clean molybdenum (110) surface, reaction Mo(CO)6 → Mo(CO)5* + CO* at a full inhibitor layer of trimethylamine (bound by NMe3 → C3H8N* + ½ H2; 3.3 per nm²), less one molecule per cell,, 1.54 nm² cell
functional: optB88-vdW//r2SCAN+rVV10
remark: not checked against measurements; from a constrained structure, not a true saddle; the inhibitors move aside, over an unknown barrier
transition-state energy relative to the separated reactants: -3.94 eV
transition-state energy difference between the inhibited and uninhibited surfaces (inhibited − uninhibited, each at its best site): 0.38 eV

aqueous equilibrium HI ⇌ I⁻ + H⁺
functional: ωB97M-V/SMD//B3LYP-D4 with 12 explicit outer waters plus a DLPNO-CCSD(T) correction found without them
remark: the method's mean absolute error on like measurements is 1.0 log units; a species often fell apart among outer waters
pK_a at 25 °C: -13.0

zinc-blende GaP (space group F-43m), W on Ga's site, charge -1, no free-carrier scattering, 1e20 defects/cm³
functional: PBEsol (partly with r2SCAN force constants) + T-matrix and Boltzmann transport
remark: the same calculation in r2SCAN missed its lab check on dopants that give free carriers; the defect's scattering is probably a little low; from a small supercell, whose images affect the defect strongly
lattice thermal conductivity (LTC) at T = 200 K: 51.5 W m⁻¹ K⁻¹
lattice thermal conductivity (LTC) at T = 400 K: 29.0 W m⁻¹ K⁻¹
lattice thermal conductivity (LTC) at T = 600 K: 20.6 W m⁻¹ K⁻¹

added indium atom in borosilicate glass with B:Si = 4:15, Fermi level at mid-gap
functional: r²SCAN
remark: not checked against measurements; the glass is a bond-switching model
most stable charge state: 1 e

bulk monoclinic (P21/c) ZrO2, clamped to the polar phase's lattice in its (001) plane, twofold axis a along the polar phase's long axis
functional: LDA on r2SCAN+rVV10 geometries
remark: not checked against measurements
energy relative to the polar phase at that lattice: -37 meV per formula unit

the gas-phase ligand exchange SiH(CH3)3 + BH3 → SiH2(CH3)2 + BH2CH3
functional: ωB97X-D3(BJ)
Δ‡S at 298 K and 1 bar (singlet PES, referenced to separated reactants): -148.0 J/(mol K)
ZPE correction to the singlet barrier height measured from the isolated reactants: 16.5 kJ/mol

gaseous iodomethane (CH3I), C atom (bonded to 3 H and I), isolated molecule
functional: RPBE ΔSCF on r2SCAN+rVV10 geometries
binding energy E_b of the carbon 1s level with respect to the vacuum level on a scale anchored to one measured peak: 291.54 eV
XPS chemical shift of C 1s vs. C bonded to 4 H in CH4(g): 0.70 eV

hafnon (HfO4Si), hafnium–oxygen divacancy (Va_{Hf}–Va_{O}), charge -3, spin 1/2, about Cs symmetry, nucleus: O with 1 Si at 1.63 Å and 2 Hf at 2.12 to 2.29 Å, 3.31 Å from the atom with the most spin, mean of 2 alike
functional: r2SCAN on HSE06 geometries
spin-up minus spin-down electron count in the atom's Voronoi cell: 0.015 electrons

clean C54-TiSi2(001) slab, O atom (in CO; bonded to C, and to Ti of the surface) of reacted CoCp(CO)2 (split into C5H5Co (on Si and Ti), CO (on Ti) and CO (on Si and Ti)), coverage 0.64 per nm²
functional: PBEsol ΔSCF on r2SCAN+rVV10 geometries
remark: not checked against measurements; the thin slab distorts; the surface is metastable, as it has a lower form; other products may be lower
core-level O 1s binding-energy shift (relative to O bonded to C in gaseous CoCp(CO)2, after adding the adsorbate-free surface's work function): -4.48 eV

Ir(C2H4)2(ads) → Ir(C2H4)(ads) + C2H4(ads) on mixed-terminated (Al/Ir) IrAl(110)
functional: optB88-vdW//rev-vdW-DF2
remark: this method puts whole depositions too far uphill
reaction energy for separately adsorbed reactants and products: -0.05 eV

monoclinic HfO2 (space group P21/c), vacancy of O, in its lowest form at each charge
functional: DD-r2SCAN
remark: not checked against measurements
V_rel (q = 0): -1.4 Å³
slope of the defect formation energy versus biaxial strain in the (001) plane (tensile positive) for charge state 0: 4 meV/%
strain derivative of the defect formation energy under uniaxial tension along [100], charge state 0: 3 meV/%

decomposition of NH2N* to NH2* + N* on the Mo/N-terminated (001) surface of β-Mo2N
functional: rev-vdW-DF2
remark: not checked against measurements
reaction energy for separately adsorbed reactants and products: -1.78 eV

Cu(111) with an adatom, reaction CuCl(PEt3)* → CuCl(PEt3)(g) at the added Cu atom (originally bonded to 3 Cu), 1.37 nm² cell
functional: rev-vdW-DF2//r2SCAN+rVV10
remark: not checked against measurements
energy to desorb the etch product: 1.80 eV

CSi (space group P63mc), 4H polytype, in tension along [2-1-10], other stresses relaxed
functional: r²SCAN
true stress at 30% tensile strain: 60.0 GPa
true stress at 32.5% tensile strain: 59.7 GPa
true stress at 35% tensile strain: 58.9 GPa
true stress at 37.5% tensile strain: 57.8 GPa

gaseous Re(CF3)(CO)5
functional: ωB97M-V//PBE0-D3(BJ)
ground-state spin multiplicity: 1

reaction of the Cl⁻ anion with WO2(OH)–OWO2OH (model compound for WO3) that cleaves the W–O linkage in water, 3 further explicit waters, etchant at 1 mol/L, a path on which the metal first binds the new group
functional: ωB97M-V/SMD//B3LYP-D4
remark: this method missed its lab check; the metal has fewer neighbors than in many solids, so may react far more easily than its film; the metal may hold too few waters; ωB97M-V's barriers on metals are below measured ones; forms with a further bridge, which can be much lower, were left out
Gibbs free energy barrier at 25 °C (largest rise from the reactants or any preceding minimum): 43.2 kJ/mol
log10 of the Eyring rate constant per bond (s⁻¹) at 25 °C and 1 M etchant: 5.2

Ru(CH2CHCH2)(ad) + H(ad) → Ru(ad) + CH3CHCH2(ad) on Ru(0001)
functional: rev-vdW-DF2
remark: this method missed its lab check; the saddle is only one stage's, and another may be higher; DFT didn't follow the whole path
E_act vs. separately adsorbed reactants: 1.12 eV

gaseous Mo(NtBu)(NMe2)⁻, triplet, anion of: (tert-butylimido)(dimethylamido)molybdenum
functional: B2GP-PLYP-D3(BJ)//ωB97X-D3(BJ)
remark: the singlet is spin-contaminated, so the true gap is probably about twice this; spin-contaminated
electronic energy of the singlet state with respect to the triplet state: 0.23 eV

gaseous MoF4Cl⁺, singlet, cation of: chlorotetrafluoromolybdenum
functional: ωB97X-D3(BJ)
centre-to-ligand Mo–F distance: 1.781 angstrom
Mo–Cl separation: 2.119 angstrom
smallest Cl–Mo–F bond angle: 106 °
maximum Cl-Mo-F angle: 107 °
smallest angle subtended at molybdenum by two bonded fluorine atoms: 85 °
max. bond angle F-Mo-F: 148 °

isolated Nb⁰–I⁰ atom pair, lowest electronic state found, head-on collision, by centre-of-mass energy
functional: scalar-relativistic CCSD(T)
remark: not checked against measurements
minimum internuclear distance at a collision energy of 1 eV: 2.037 angstrom
minimum internuclear distance at a collision energy of 3 eV: 1.955 angstrom
minimum internuclear distance at a collision energy of 10 eV: 1.779 angstrom
minimum internuclear distance at a collision energy of 30 eV: 1.552 angstrom
minimum internuclear distance at a collision energy of 100 eV: 1.251 angstrom
minimum internuclear distance at a collision energy of 300 eV: 0.970 angstrom

a-InGaZnO4 (cooling rate 270 K/ps), In atom (with a share of the trapped electrons; neighbours O at 1.99, 2.20 and 2.21 Å; nearest metal Zn at 2.53 Å; 4.02 Å from the defect) at interstitial H (charge -1; as a hydroxyl; nearest metals Zn at 2.1 Å, Ga at 2.3 Å, Ga at 2.5 Å, In at 2.9 Å and In at 3.2 Å)
functional: r²SCAN
remark: not checked against measurements; a learned potential made the glass; metals trap two of the electrons, and in HSE06 such forms are almost never as stable as charge +1; includes a lasting rearrangement of the glass; without the cell's charged background, about 0.2 eV higher per unit of positive charge; with the core hole its sign may differ
initial-state ΔBE(In 1s) vs. the In mean in the defect-free film: 0.40 eV
defect-induced initial-state shift in the In 1s binding energy of the same atom: 0.04 eV

methylated amorphous SiO2 (a model of SiOCH), with 2.8 Si-CH3 and 1.4 OH per nm², reaction O-H* + Ru(EtCp)2 → O-Ru(EtCp)* + EtCpH (Ru(EtCp)2 = bis(ethylcyclopentadienyl)ruthenium) at a full inhibitor layer of methanesulfonic acid (bound by MeSO3H + OH* → CH3SO3* + H2O; 0.7 per nm²), 1.45 nm² cell
functional: r2SCAN+rVV10
remark: not checked against measurements; one patch of a glass that a learned potential made; the slab may have a lower form
transition-state energy relative to the separated reactants: 1.78 eV
activation barrier from the adsorbed state: 2.44 eV
transition-state energy difference between the inhibited and uninhibited surfaces (inhibited − uninhibited, each at its best site): 0.60 eV
final-state energy with products adsorbed, relative to reactants at infinite separation: 0.97 eV
overall reaction energy, separated reactants to separated products: 2.38 eV

cleavage of the In–O bond by HCl in water for the InF2(H2O)-OIn(OH)2(H2O) cluster model of In2O3, 3 further explicit waters, etchant at 1 mol/L, its parts already together, an alternative to the lowest path found, a path on which the metal first binds the new group
functional: ωB97M-V/SMD//B3LYP-D4
remark: this method missed its lab check; the metal has fewer neighbors than in many solids, so may react far more easily than its film; the metal may hold too few waters; ωB97M-V's barriers on metals are below measured ones; forms with a further bridge, which can be much lower, were left out
Gibbs free energy barrier at 25 °C (largest rise from the reactants or any preceding minimum): 63.8 kJ/mol

clean cobalt (0001) surface, HfCl4 adsorbed on a full inhibitor layer of acetylacetone (enol) (bound by Hacac → C5H7O2* + ½ H2; 2.7 per nm²), less one molecule per cell,, 1.47 nm² cell, gas at 10 Pa
functional: transition-state theory on rev-vdW-DF2//r2SCAN+rVV10
remark: not checked against measurements; with estimated vibrations
log10 θ_mol,eq (fractional, non-reactive) at 250 °C: 0.0